{"compound": "Sc2InN3", "space_group": "I4/mmm", "system": "-0.75% uniaxial strain along [110]", "method": "MACE-MPA-0+D3(BJ) (machine-learned potential)", "energy relative to the unstrained cell [meV/atom]": 0.620, "uniaxial stress, positive in tension [GPa]": -2.290}
{"compound": "zinc-blende HfC", "space_group": "F-43m", "method": "GGA-PBEsol", "volume [Å³/atom]": 15.6}
{"compound": "ordered W0.5Mo0.5O2", "space_group": "P21/c, No. 14", "method": "PET-MAD-S 1.6 (machine-learned potential)", "shear modulus (Hill average) [GPa]": 145.4, "Young's modulus (Hill average) [GPa]": 370.5, "Poisson's ratio (Hill average)": 0.274, "longitudinal speed of sound in a polycrystal [km/s]": 7.343, "transverse speed of sound in a polycrystal [km/s]": 4.096, "elastic Debye temperature [K]": 610.9}
{"compound": "Tm2V17B2", "space_group": "C2/m, No. 12", "method": "GGA-PBE", "volume [Å³/atom]": 14.8}
{"compound": "Ca2BiTaO6", "space_group": "Pmm2, No. 25", "method": "mBJ", "remark": "doubtful", "hole mass (harmonic mean over directions) [m_e]": 1.287}
{"compound": "Pb2Si3CGe4", "space_group": "R3m, No. 160", "system": "on the lattice of Sn2Si3CGe4", "method": "GGA-PBE", "remark": "doubtful", "density of states within about 0.2 eV of the Fermi level [states/eV per atom]": 0.205}
{"compound": "ScInO3", "space_group": "P63/mmc", "method": "PBE0", "calculated smallest direct gap [eV]": 4.658}
{"compound": "Ti2PtCu", "space_group": "P4/mmm, No. 123", "method": "SevenNet-l3i5 (machine-learned potential)", "volume [Å³/atom]": 15.2}